First-principles data

- Si(111), with one OH on each top Si atom, ordered monolayer of the aminosilane C22H49NSi (O-H* + R-SiMe2(NMe2) → O-SiMe2R* + HNMe2, R = octadecyl), 2.61 molecules per square nanometre, with 1 in the computational cell: rev-vdW-DF2 number of gauche bonds in the tails 0 per cell, mean number of bonds to the surface 1 per molecule, bond length from the molecule's Si to the surface's O 1.68 Å
- bare rutile TiO2(110), ordered monolayer of the amine C4H11N (R-NH2 → RNH2*, R = butyl), 3.49 molecules per nm², 2 per cell: rev-vdW-DF2 (remark: sensitive to the slab's thickness) number of gauche bonds in the tails 0 per cell, mean number of bonds to the surface 1 per molecule, mean bond length from the molecule's N to the surface's Ti 2.31 Å
- pristine RuAl(110), ordered monolayer of the phosphonic acid C12H24F3O3P (R-PO(OH)2 → RPO3H* + ½ H2, R = 12,12,12-trifluorododecyl), 3.19 molecules per square nanometre, with 2 in the computational cell: rev-vdW-DF2 (remark: r2SCAN+rVV10's magnetism here may be an artefact) number of gauche bonds in the tails 0 per cell, mean number of bonds to the surface 2 per molecule, mean bond length from the molecule's O to the surface's Al 1.88 Å, mean bond length from the molecule's O to the surface's Ru 2.24 Å
- bare Cu(110), ordered monolayer of the carboxylic acid C19H38O2 (R-COOH → RCOO* + ½ H2, R = octadecyl), 5.58 molecules per nm², 1 per cell: rev-vdW-DF2 number of gauche bonds in the tails 0 per cell, mean number of bonds to the surface 2 per molecule, mean bond length from the molecule's O to the surface's Cu 1.94 Å
- clean rutile GeO2(110), ordered monolayer of the phosphonic acid C8H19O3P (R-PO(OH)2 → RPO3H* + H*, R = octyl, H* on a surface anion), 2.8 molecules per square nanometre, with 1 in the computational cell: rev-vdW-DF2 (remark: sensitive to the slab's thickness) number of gauche bonds in the tails 0 per cell, mean number of bonds to the surface 2 per molecule, mean bond length from the molecule's O to the surface's Ge 1.98 Å
- pristine MgO(100), ordered monolayer of the amine C8H19N (R-NH2 → RNH2*, R = octyl), 3.25 molecules per square nanometre, with 2 in the computational cell: rev-vdW-DF2 number of gauche bonds in the tails 0 per cell, mean number of bonds to the surface 1 per molecule, mean bond length from the molecule's N to the surface's Mg 2.29 Å
- uncoated θ-TaN(0001) whose outermost layer is Ta, ordered monolayer of the thiol C4H10S (R-SH → RS* + ½ H2, R = butyl), 4.48 molecules per square nanometre, with 1 in the computational cell: rev-vdW-DF2 number of gauche bonds in the tails 0 per cell, mean number of bonds to the surface 3 per molecule, mean bond length from the molecule's S to the surface's Ta 2.55 Å
- bare tetragonal SrTiO3(001), SrO-ended, ordered monolayer of the carboxylic acid C9H18O2 (R-COOH → RCOO* + H*, R = octyl, H* on a surface anion), 4.95 molecules per nm², 3 per cell: rev-vdW-DF2 number of gauche bonds in the tails 0 per cell, mean number of bonds to the surface 3.33 per molecule, mean bond length from the molecule's O to the surface's Sr 2.67 Å
- bare CoSi2(111), ending in a Si-Co-Si trilayer, ordered monolayer of the phosphonic acid C4H11O3P (R-PO(OH)2 → RPO3H* + ½ H2, R = butyl), 4.1 molecules per square nanometre, with 2 in the computational cell: rev-vdW-DF2 (remark: a packing that reacted further is lower, so the layer may not last) number of gauche bonds in the tails 0 per cell, mean number of bonds to the surface 1.5 per molecule, mean bond length from the molecule's O to the surface's Si 1.78 Å
- clean rutile SnO2(110), ordered monolayer of the sulfonic acid C18H38O3S (R-SO3H → RSO3* + H*, R = octadecyl, H* on a surface anion), 2.33 molecules per square nanometre, with 1 in the computational cell: rev-vdW-DF2 (remark: sensitive to the slab's thickness) number of gauche bonds in the tails 0 per cell, mean number of bonds to the surface 2 per molecule, mean bond length from the molecule's O to the surface's Sn 2.17 Å
- unmodified HfO2(001) in the monoclinic phase, ordered monolayer of the carboxylic acid C12H24O3 (R-COOH → RCOO* + H*, R = 11-hydroxyundecyl, H* on a surface anion), 3.79 molecules per square nanometre, with 1 in the computational cell: rev-vdW-DF2 (remark: includes a rearrangement of the surface) number of gauche bonds in the tails 0 per cell, mean number of bonds to the surface 3 per molecule, mean bond length from the molecule's O to the surface's Hf 2.34 Å
- bare Nb(110), ordered monolayer of the carboxylic acid C9H18O2 (R-COOH → RCOO* + ½ H2, R = octyl), 4.34 molecules per nm², 1 per cell: rev-vdW-DF2 (remark: a carboxylate has bent over, and binds through its carbon too) number of gauche bonds in the tails 0 per cell, mean number of bonds to the surface 9 per molecule, mean bond length from the molecule's O to the surface's Nb 2.31 Å, mean bond length from the molecule's C to the surface's Nb 2.50 Å
- bare Co(0001), ordered monolayer of the carboxylic acid C11H5F17O2 (R-COOH → RCOO* + ½ H2, R = 1H,1H,2H,2H-perfluorodecyl), 2.72 molecules per nm², 1 per cell: rev-vdW-DF2 number of gauche bonds in the tails 0 per cell, mean number of bonds to the surface 2 per molecule, mean bond length from the molecule's O to the surface's Co 1.97 Å
- pristine ZrN(100), ordered monolayer of the phosphonic acid C12H27O3P (R-PO(OH)2 → RPO3H* + ½ H2, R = dodecyl), 3.18 molecules per square nanometre, with 1 in the computational cell: rev-vdW-DF2 number of gauche bonds in the tails 0 per cell, mean number of bonds to the surface 2 per molecule, mean bond length from the molecule's O to the surface's Zr 2.21 Å
- unmodified ZrO2(-111) in the monoclinic phase, ordered monolayer of the carboxylic acid C7H5F9O2 (R-COOH → RCOO* + H*, R = 1H,1H,2H,2H-perfluorohexyl, H* on a surface anion), 3.38 molecules per square nanometre, with 3 in the computational cell: rev-vdW-DF2 number of gauche bonds in the tails 1 per cell, mean number of bonds to the surface 2 per molecule, mean bond length from the molecule's O to the surface's Zr 2.25 Å
- pristine TiN(100), ordered monolayer of the alcohol C12H26O (R-OH → RO* + ½ H2, R = dodecyl), 4.48 molecules per square nanometre, with 2 in the computational cell: rev-vdW-DF2 number of gauche bonds in the tails 0 per cell, mean number of bonds to the surface 1 per molecule, mean bond length from the molecule's O to the surface's Ti 1.83 Å
- clean Al(111) single-crystal surface, ordered monolayer of the phosphonic acid C11H25O3P (R-PO(OH)2 → RPO3H* + ½ H2, R = undecyl), 4.84 molecules per square nanometre, with 1 in the computational cell: rev-vdW-DF2 number of gauche bonds in the tails 0 per cell, mean number of bonds to the surface 2 per molecule, mean bond length from the molecule's O to the surface's Al 1.96 Å
- bare β-Mo2N(001), ordered monolayer of the amine C4H11N (R-NH2 → RNH2*, R = butyl), 5.54 molecules per nm², 1 per cell: rev-vdW-DF2 (remark: r2SCAN+rVV10's magnetism here may be an artefact) number of gauche bonds in the tails 0 per cell, mean number of bonds to the surface 1 per molecule, bond length from the molecule's N to the surface's Mo 2.30 Å